## RuAl$_2$ (I4/mmm), at 10 GPa
DFT-PBE results
lowest ω$_{opt}$(Γ) (< 0 if imaginary): 278.0 cm-1

## HfTaSi (Amm2)
DFT-r2SCAN results
electronic DOS in a window of about ±0.2 eV centered on the Fermi energy: 0.655 states/eV per atom

## copper(II) chloride (CuCl$_2$), two-dimensional crystal
DFT-PBE results
remark: doubtful
workfunction: 6.49 eV

## AlBNP (P3m1)
GW (G₀W₀@PBE) results
computed minimum direct energy gap: 2.256 eV

## Mg5S3Te2 (I-4m2)
PBEsol+D3(BJ) results
remark: doubtful: it relaxed to a cell whose proportions differ from the given one's by over 8%
electron effective mass m*: 0.22 m_0

## In$_3$Ga$_2$N$_2$As$_3$ (R3m)
DFT-PBE results
electronic DOS in a window of about ±0.2 eV centered on the Fermi energy: 0.164 states/eV per atom

## Ru$_3$Ga (I4/mmm), on the lattice of Mn3Ga
DFT-PBEsol results
electronic DOS in a window of about ±0.2 eV centered on the Fermi energy: 1.169 states/eV per atom
average Fermi velocity: 3.369 10⁵ m/s

## CoCl3 (P3212)
rVV10 results
remark: doubtful: the cells may differ in a second way, such as a distortion that only some of them made, so their differences needn't come from the stated change
cell volume per atom: 20.7 Å³/atom